compound & system & theory & remark & result \\
\hline
solid Ti(C7H7)(C5H5) (C7H7 has SMILES C1=CC=C[CH-]C=C1) & molecular crystal, space group Pnma, 4 formula units per primitive cell, hypothetical packing copied from the Zr analogue & PBE0-D4//rev-vdW-DF2 & the same calculation in rev-vdW-DF2 missed its lab check on differences between like compounds; melting and decomposition are ignored; this method overstates metal-organics' vapor pressures, on average over tenfold & log10 of the 25 °C saturation vapor pressure in Pa 0.2; log10 of the 75 °C saturation vapor pressure in Pa 2.3; log10 of the 125 °C saturation vapor pressure in Pa 3.9; log10 of the 175 °C saturation vapor pressure in Pa 5.0; T$_{sub}$(P$_{vap}$ = 1 Torr) 343 K \\
solid Ti(C7H9N)Br4 (C7H9N has SMILES Cc1cccc(C)n1) & molecular crystal, C2, Z = 2 (primitive cell) & rev-vdW-DF2 & this method missed its lab check on differences between like compounds; melting and decomposition are ignored; this method overstates metal-organics' vapor pressures, on average over tenfold; this functional's sublimation energies depend on the pseudopotentials & log10 of the 25 °C saturation vapor pressure in Pa -4.3; log10 of the 125 °C saturation vapor pressure in Pa 0.8; log10 of the 175 °C saturation vapor pressure in Pa 2.5; log10 of the 225 °C saturation vapor pressure in Pa 3.8; T$_{sub}$(P$_{vap}$ = 1 Torr) 437 K \\
solid GeBr4 & molecular crystal, space group Pa-3, 8 formula units per primitive cell & r2SCAN+rVV10//rev-vdW-DF2 & the same calculation in rev-vdW-DF2 missed its lab check on differences between like compounds; melting and decomposition are ignored & log10 of the -50 °C saturation vapor pressure in Pa -0.2; log10 of the 0 °C saturation vapor pressure in Pa 2.3; log10 of the 25 °C saturation vapor pressure in Pa 3.2; log10 of the 50 °C saturation vapor pressure in Pa 4.0; T$_{sub}$(P$_{vap}$ = 1 Torr) 270 K \\
solid Hf(C11H19O2)4 (C11H19O2 has SMILES CC(C)C(=O)C=C([O-])CC(C)(C)C) & molecular solid crystallizing in C2/c, primitive cell containing 2 formula units & r2SCAN+rVV10//rev-vdW-DF2 & the same calculation in rev-vdW-DF2 missed its lab check on differences between like compounds; melting and decomposition are ignored; a very soft mode may overstate the entropy and pressure & log10 of the 25 °C saturation vapor pressure in Pa -13.6; log10 of the 200 °C saturation vapor pressure in Pa -0.4; log10 of the 250 °C saturation vapor pressure in Pa 1.7; log10 of the 300 °C saturation vapor pressure in Pa 3.4; T$_{sub}$(P$_{vap}$ = 1 Torr) 534 K \\
solid Co(C5H7O2)3 & molecular solid crystallizing in P21/c, primitive cell containing 4 formula units & r2SCAN-D4//rev-vdW-DF2 & the same calculation in rev-vdW-DF2 missed its lab check on differences between like compounds; melting and decomposition are ignored; this method overstates metal-organics' vapor pressures, on average over tenfold & log10 of the 25 °C saturation vapor pressure in Pa -3.3; log10 of the 100 °C saturation vapor pressure in Pa 1.2; log10 of the 150 °C saturation vapor pressure in Pa 3.3; log10 of the 200 °C saturation vapor pressure in Pa 4.9; T$_{sub}$(P$_{vap}$ = 1 Torr) 393 K \\
solid Ga3(NMe2)3H6 & molecular solid crystallizing in P21/c, primitive cell containing 4 formula units & r2SCAN-D4//rev-vdW-DF2 & the same calculation in rev-vdW-DF2 missed its lab check on differences between like compounds; melting and decomposition are ignored; this method overstates metal-organics' vapor pressures, on average over tenfold & log10 of the 25 °C saturation vapor pressure in Pa -0.3; log10 of the 75 °C saturation vapor pressure in Pa 1.8; log10 of the 125 °C saturation vapor pressure in Pa 3.4; T$_{sub}$(P$_{vap}$ = 1 Torr) 356 K \\
Sn(NO$_3$)$_4$ as a crystalline solid & molecular solid crystallizing in P21/c, primitive cell containing 4 formula units & PBE0-D4//rev-vdW-DF2 & the same calculation in rev-vdW-DF2 missed its lab check on differences between like compounds; melting and decomposition are ignored & log10 of the -25 °C saturation vapor pressure in Pa 0.4; log10 of the 25 °C saturation vapor pressure in Pa 3.0; log10 of the 75 °C saturation vapor pressure in Pa 4.8; T$_{sub}$(P$_{vap}$ = 1 Torr) 279 K \\
VOF$_3$ as a crystalline solid & layer structure, SG P21/c, 4 f.u./primitive cell & r2SCAN-D4//rev-vdW-DF2 & the same calculation in rev-vdW-DF2 missed its lab check on differences between like compounds; melting and decomposition are ignored; the volume may be wrong, to judge by measurements & log10 of the -150 °C saturation vapor pressure in Pa -10.6; log10 of the -100 °C saturation vapor pressure in Pa -3.1; log10 of the -50 °C saturation vapor pressure in Pa 1.0; log10 of the 25 °C saturation vapor pressure in Pa 4.5; T$_{sub}$(P$_{vap}$ = 1 Torr) 243 K \\
solid C6H18SSi2 (SMILES C[Si](C)(C)S[Si](C)(C)C) & molecular solid crystallizing in C2/c, primitive cell containing 2 formula units & r2SCAN+rVV10//rev-vdW-DF2 & the same calculation in rev-vdW-DF2 missed its lab check on differences between like compounds; melting and decomposition are ignored & log10 of the -25 °C saturation vapor pressure in Pa 0.8; log10 of the 25 °C saturation vapor pressure in Pa 3.3; log10 of the 75 °C saturation vapor pressure in Pa 5.1; T$_{sub}$(P$_{vap}$ = 1 Torr) 272 K \\
solid Nb(NtBu)(NMe2)3 & crystalline molecular solid, R$\bar{3}$, 2 formula units per primitive unit cell, crystallographic disorder removed in the model & rev-vdW-DF2 & this method missed its lab check on differences between like compounds; melting and decomposition are ignored; this method overstates metal-organics' vapor pressures, on average over tenfold; this functional's sublimation energies depend on the pseudopotentials & log10 of the 25 °C saturation vapor pressure in Pa -0.6; log10 of the 75 °C saturation vapor pressure in Pa 1.8; log10 of the 125 °C saturation vapor pressure in Pa 3.6; T$_{sub}$(P$_{vap}$ = 1 Torr) 355 K \\
Fe(C$_5$H$_5$)$_2$ as a crystalline solid & molecular solid crystallizing in P21/c, primitive cell containing 2 formula units & rev-vdW-DF2 & this method missed its lab check on differences between like compounds; melting and decomposition are ignored; this method overstates metal-organics' vapor pressures, on average over tenfold; this functional's sublimation energies depend on the pseudopotentials & log10 of the 0 °C saturation vapor pressure in Pa 0.0; log10 of the 25 °C saturation vapor pressure in Pa 1.2; log10 of the 50 °C saturation vapor pressure in Pa 2.1; log10 of the 100 °C saturation vapor pressure in Pa 3.7; T$_{sub}$(P$_{vap}$ = 1 Torr) 323 K \\
solid Zn(hfac)2 & crystalline molecular solid, C2/c, 4 formula units per primitive unit cell, crystallographic disorder removed in the model & PBE0-D4//rev-vdW-DF2 & the same calculation in rev-vdW-DF2 missed its lab check on differences between like compounds; melting and decomposition are ignored; this method overstates metal-organics' vapor pressures, on average over tenfold; a very soft mode may overstate the entropy and pressure & log10 of the 25 °C saturation vapor pressure in Pa 2.1; log10 of the 75 °C saturation vapor pressure in Pa 4.4; log10 of the 125 °C saturation vapor pressure in Pa 6.1; T$_{sub}$(P$_{vap}$ = 1 Torr) 299 K \\
solid Ta(C9H20N3)(NMe2)4 (C9H20N3 has SMILES CCN=C([N-]C(C)(C)C)N(C)C) & molecular solid crystallizing in P21/c, primitive cell containing 4 formula units & PBE0-D4//rev-vdW-DF2 & the same calculation in rev-vdW-DF2 missed its lab check on differences between like compounds; melting and decomposition are ignored; this method overstates metal-organics' vapor pressures, on average over tenfold & log10 of the 25 °C saturation vapor pressure in Pa -0.1; log10 of the 125 °C saturation vapor pressure in Pa 4.1; log10 of the 175 °C saturation vapor pressure in Pa 5.5; log10 of the 225 °C saturation vapor pressure in Pa 6.6; T$_{sub}$(P$_{vap}$ = 1 Torr) 343 K \\
solid Ag(C10H10F7O2)(PEt3) (C10H10F7O2 has SMILES CC(C)(C)C(=O)C=C([O-])C(F)(F)C(F)(F)C(F)(F)F) & molecular crystal, space group Pbcn, 8 formula units per primitive cell & r2SCAN+rVV10//rev-vdW-DF2 & the same calculation in rev-vdW-DF2 missed its lab check on differences between like compounds; melting and decomposition are ignored; a very soft mode may overstate the entropy and pressure & log10 of the 25 °C saturation vapor pressure in Pa -7.8; log10 of the 100 °C saturation vapor pressure in Pa -2.4; log10 of the 150 °C saturation vapor pressure in Pa 0.2; log10 of the 200 °C saturation vapor pressure in Pa 2.1; T$_{sub}$(P$_{vap}$ = 1 Torr) 473 K \\
solid In(C7H13N2)(Me)2 (C7H13N2 has SMILES CN=C(C)C=C(C)[N-]C) & molecular crystal, space group P21212, hypothetical packing copied from the Al analogue & PBE0-D4//rev-vdW-DF2 & the same calculation in rev-vdW-DF2 missed its lab check on differences between like compounds; melting and decomposition are ignored; this method overstates metal-organics' vapor pressures, on average over tenfold; the real compound may be bridged, and far less volatile; a very soft mode may overstate the entropy and pressure & log10 of the 25 °C saturation vapor pressure in Pa 1.4; log10 of the 75 °C saturation vapor pressure in Pa 3.6; log10 of the 125 °C saturation vapor pressure in Pa 5.1; T$_{sub}$(P$_{vap}$ = 1 Torr) 313 K \\
solid Al2(OtBu)6 & molecular crystal, space group P-1, 1 formula unit per primitive cell, hypothetical packing copied from the In analogue, an ordered model of a disordered crystal & rev-vdW-DF2 & this method missed its lab check on differences between like compounds; melting and decomposition are ignored; this method overstates metal-organics' vapor pressures, on average over tenfold; this functional's sublimation energies depend on the pseudopotentials & log10 of the 25 °C saturation vapor pressure in Pa -5.2; log10 of the 100 °C saturation vapor pressure in Pa -0.4; log10 of the 150 °C saturation vapor pressure in Pa 1.8; log10 of the 200 °C saturation vapor pressure in Pa 3.5; T$_{sub}$(P$_{vap}$ = 1 Torr) 432 K \\
solid Si4O4Cl8 (SMILES Cl[Si]1(Cl)O[Si](Cl)(Cl)O[Si](Cl)(Cl)O[Si](Cl)(Cl)O1) & molecular crystal in the P$\bar{1}$ structure, primitive cell of 1 formula unit & r2SCAN+rVV10//rev-vdW-DF2 & the same calculation in rev-vdW-DF2 missed its lab check on differences between like compounds; melting and decomposition are ignored; a very soft mode may overstate the entropy and pressure & log10 of the 25 °C saturation vapor pressure in Pa -0.8; log10 of the 75 °C saturation vapor pressure in Pa 1.9; log10 of the 125 °C saturation vapor pressure in Pa 3.9; T$_{sub}$(P$_{vap}$ = 1 Torr) 354 K \\
solid Mo(C5H5)(CF3)(CO)3 (CF3 has SMILES F[C-](F)F) & molecular crystal, space group P1, 1 formula unit per primitive cell & PBE0-D4//rev-vdW-DF2 & the same calculation in rev-vdW-DF2 missed its lab check on differences between like compounds; melting and decomposition are ignored; this method overstates metal-organics' vapor pressures, on average over tenfold & log10 of the 25 °C saturation vapor pressure in Pa 1.2; log10 of the 75 °C saturation vapor pressure in Pa 3.3; log10 of the 125 °C saturation vapor pressure in Pa 4.8; T$_{sub}$(P$_{vap}$ = 1 Torr) 318 K \\
solid As4O6 (SMILES O1[As]2O[As]3O[As]1O[As](O2)O3) & molecular crystal, space group Fd-3m, 2 formula units per primitive cell & r2SCAN+rVV10//rev-vdW-DF2 & the same calculation in rev-vdW-DF2 missed its lab check on differences between like compounds; melting and decomposition are ignored & log10 of the 25 °C saturation vapor pressure in Pa -7.6; log10 of the 175 °C saturation vapor pressure in Pa -0.1; log10 of the 225 °C saturation vapor pressure in Pa 1.4; log10 of the 275 °C saturation vapor pressure in Pa 2.6; T$_{sub}$(P$_{vap}$ = 1 Torr) 528 K \\
solid Ga2(tmeda)(Me)6 & molecular solid crystallizing in P21/c, primitive cell containing 2 formula units & PBE0-D4//rev-vdW-DF2 & the same calculation in rev-vdW-DF2 missed its lab check on differences between like compounds; melting and decomposition are ignored; this method overstates metal-organics' vapor pressures, on average over tenfold; a very soft mode may overstate the entropy and pressure & log10 of the 25 °C saturation vapor pressure in Pa -0.5; log10 of the 50 °C saturation vapor pressure in Pa 0.9; log10 of the 100 °C saturation vapor pressure in Pa 3.2; log10 of the 150 °C saturation vapor pressure in Pa 5.0; T$_{sub}$(P$_{vap}$ = 1 Torr) 347 K \\
Si$_2$I$_6$ as a crystalline solid & molecular crystal in the R$\bar{3}$ structure, primitive cell of 1 formula unit & r2SCAN+rVV10//rev-vdW-DF2 & the same calculation in rev-vdW-DF2 missed its lab check on differences between like compounds; melting and decomposition are ignored & log10 of the 25 °C saturation vapor pressure in Pa -2.5; log10 of the 125 °C saturation vapor pressure in Pa 2.0; log10 of the 175 °C saturation vapor pressure in Pa 3.4; log10 of the 225 °C saturation vapor pressure in Pa 4.5; T$_{sub}$(P$_{vap}$ = 1 Torr) 403 K \\
solid Co(C6H12N3S2)3 (C6H12N3S2 has SMILES CN(C)C(=S)N=C([S-])N(C)C) & molecular crystal, space group Pca21, 4 formula units per primitive cell & PBE0-D4//rev-vdW-DF2 & the same calculation in rev-vdW-DF2 missed its lab check on differences between like compounds; melting and decomposition are ignored; this method overstates metal-organics' vapor pressures, on average over tenfold; a very soft mode may overstate the entropy and pressure & log10 of the 25 °C saturation vapor pressure in Pa -13.6; log10 of the 300 °C saturation vapor pressure in Pa 3.1; log10 of the 350 °C saturation vapor pressure in Pa 4.5; log10 of the 400 °C saturation vapor pressure in Pa 5.7; T$_{sub}$(P$_{vap}$ = 1 Torr) 544 K \\
solid Ga(C3H9As)I3 (C3H9As has SMILES C[As](C)C) & molecular crystal, space group P-1 & r2SCAN+rVV10//rev-vdW-DF2 & the same calculation in rev-vdW-DF2 missed its lab check on differences between like compounds; melting and decomposition are ignored & log10 of the 25 °C saturation vapor pressure in Pa -2.6; log10 of the 100 °C saturation vapor pressure in Pa 1.1; log10 of the 150 °C saturation vapor pressure in Pa 2.9; log10 of the 200 °C saturation vapor pressure in Pa 4.2; T$_{sub}$(P$_{vap}$ = 1 Torr) 400 K \\
Re$_2$(CO)$_{10}$ as a crystalline solid & molecular solid crystallizing in C2/c, primitive cell containing 2 formula units & r2SCAN+rVV10//rev-vdW-DF2 & the same calculation in rev-vdW-DF2 missed its lab check on differences between like compounds; melting and decomposition are ignored & log10 of the -25 °C saturation vapor pressure in Pa -4.7; log10 of the 25 °C saturation vapor pressure in Pa -1.1; log10 of the 75 °C saturation vapor pressure in Pa 1.5; T$_{sub}$(P$_{vap}$ = 1 Torr) 363 K \\